Simulation summary

At the Stillinger-Weber (force field) level, a two-dimensional (2D) nanosheet of WSSe (biaxial strain ε<sub>∥</sub> = +1%) shows a lowest optical phonon at the zone centre (negative if imaginary) of 201.0 cm⁻¹.
According to PET-MAD-S 1.6 (machine-learned potential), CdZnSeTe [Pmm2] (biaxial ε<sub>∥</sub> = +1%, (001) plane) has a lowest optical phonon at the zone centre (negative if imaginary) of 48.24 cm⁻¹.
According to PET-OMat-S (machine-learned potential), GeBiSbSe4 [I-4m2] has a lowest optical phonon at the zone centre (negative if imaginary) of -118.6 cm⁻¹.
According to PBE, Cs<sub>2</sub>PdC<sub>2</sub> [P-3m1] (at 1 GPa) has a lowest optical phonon at the zone centre (negative if imaginary) of 27.34 cm⁻¹.
At the PBEsol level, tetragonal SrHfO<sub>3</sub> [I4/mcm] shows a lowest optical phonon at the zone centre (negative if imaginary) of -71.02 cm⁻¹, a mean electronic relative permittivity of 4.444, a long-wavelength refractive index (mean over directions) of 2.108 and a birefringence (extraordinary less ordinary index) of 0.033.
At the PBE level, SbAlP<sub>2</sub> [R3m] shows a lowest optical phonon at the zone centre (negative if imaginary) of 56.03 cm⁻¹.
According to r²SCAN, ScAgO2 [P63/mmc] has a lowest optical phonon at the zone centre (negative if imaginary) of 39.63 cm⁻¹, a mean electronic relative permittivity of 5.378, a long-wavelength refractive index (mean over directions) of 2.319 and a birefringence (extraordinary less ordinary index) of -0.091.
At the rigid-ion Morse (force field) level, Ruddlesden-Popper Sr<sub>2</sub>SnO<sub>4</sub> [I4/mmm] (biaxial ε<sub>∥</sub> = -2.4%, (100) plane) shows a lowest optical phonon at the zone centre (negative if imaginary) of 93.80 cm⁻¹.
According to LDA, TiS [P6<sub>3</sub>/mmc] (biaxial ε<sub>∥</sub> = +1.5%, (0001) plane) has a lowest optical phonon at the zone centre (negative if imaginary) of 258.2 cm⁻¹.
According to CHGNet 0.3.0+D3(BJ) (machine-learned potential), Ga<sub>3</sub>NAs<sub>2</sub> [I-4m2] has a lowest optical phonon at the zone centre (negative if imaginary) of 43.15 cm⁻¹.
At the MACE-MPA-0 (machine-learned potential) level, Ni<sub>2</sub>GeTi [Pmmn] shows a lowest optical phonon at the zone centre (negative if imaginary) of 101.8 cm⁻¹.
According to PET-OMAD-S (machine-learned potential), Hf<sub>2</sub>Zr<sub>2</sub>Ti<sub>3</sub>N<sub>7</sub> [R3m] has a lowest optical phonon at the zone centre (negative if imaginary) of 73.65 cm⁻¹.
According to MACE-MPA-0 (machine-learned potential), ZrNb<sub>2</sub>H<sub>4</sub> [I4<sub>1</sub>/a] has a lowest optical phonon at the zone centre (negative if imaginary) of 118.8 cm⁻¹.
According to r²SCAN, FeB<sub>2</sub> [Pnma] (biaxial ε<sub>∥</sub> = -1%, (010) plane) has a lowest optical phonon at the zone centre (negative if imaginary) of 251.6 cm⁻¹.
At the PBE level, TiSiC2 [P3m1] (+3.6% biaxial strain in the (0001) plane) shows a lowest optical phonon at the zone centre (negative if imaginary) of 61.57 cm⁻¹, a mean electronic relative permittivity of 12.62 and a long-wavelength refractive index (mean over directions) of 3.552.
At the MACE-MPA-0 (machine-learned potential) level, PtPd<sub>2</sub>NiSi<sub>4</sub> [P4mm] shows a lowest optical phonon at the zone centre (negative if imaginary) of 70.54 cm⁻¹.
According to RPBE, ScAlN<sub>2</sub> [P4/mmm] (-2% strain applied along the [100] axis) has a lowest optical phonon at the zone centre (negative if imaginary) of -45.95 cm⁻¹.
At the SevenNet-0 (machine-learned potential) level, Ca2PbSnO6 [P4/mmm] shows a lowest optical phonon at the zone centre (negative if imaginary) of -169.4 cm⁻¹.
According to r²SCAN, a two-dimensional (2D) nanosheet of Al<sub>2</sub>BN<sub>3</sub> (biaxial strain ε<sub>∥</sub> = +2%) has a lowest optical phonon at the zone centre (negative if imaginary) of 224.9 cm⁻¹.
At the PBEsol level, ScPb2SbO6 [P4/mmm] shows a lowest optical phonon at the zone centre (negative if imaginary) of -140.6 cm⁻¹.
At the PET-MAD-S 1.6 (machine-learned potential) level, GaAlN2 [P3m1] (+3% biaxial strain in the (0001) plane) shows a lowest optical phonon at the zone centre (negative if imaginary) of 196.9 cm⁻¹.
At the r²SCAN level, YIn<sub>4</sub>N<sub>5</sub> [C2/m] (using the YSc<sub>4</sub>N<sub>5</sub> cell parameters) shows a lowest optical phonon at the zone centre (negative if imaginary) of 126.8 cm⁻¹.
According to PBE, cubic BaZrO<sub>3</sub> [Pm-3m] (biaxial ε<sub>∥</sub> = -1.5%, (001) plane) has a lowest optical phonon at the zone centre (negative if imaginary) of 87.00 cm⁻¹ and a mean electronic relative permittivity of 4.871. Experimentally, unstrained BaZrO3 (Pm-3m) has an electronic permittivity of 4.
At the PBEsol level, HfZr<sub>4</sub>O<sub>10</sub> [I4/mmm] shows a lowest optical phonon at the zone centre (negative if imaginary) of 74.45 cm⁻¹.